Computed values

crystal	symmetry	system	theory	remark	total (electronic + ionic) dielectric constant	lab value
InAl3N4	#156	-	PBE	-	10.0	-
tetragonal ZrO2	-	-	PBEsol	doubtful	50.0	static permittivity = 26 (tetragonal, ceramic, 298 K, at 100 kHz)
ZrSiC2	#186	-	r2SCAN+D3(BJ)	doubtful	17.7	-
zinc-blende AlP	F-43m	+1.6% biaxial strain in the (110) plane, other dimensions held	PBE	-	10.6	unstrained AlP (zincblende, F-43m): static permittivity = 9.8 (298 K)
rhombohedral perovskite LaAlO3	-	-	PBE	-	29.3	static permittivity = 23 (perovskite, ceramic, at microwave frequency)
SnSi4C5	I-4m2	+0.75% biaxial strain in the (001) plane	PBE	doubtful	11.3	-
AgI	#216	initially cubic ZB	PBE+D3(BJ)	-	6.9	static permittivity = 7 (zinc blende)
CsCl-type RbCl	-	-	PBEsol	-	7.8	RbCl (rock-salt, Fm-3m): static permittivity = 4.89 (300 K)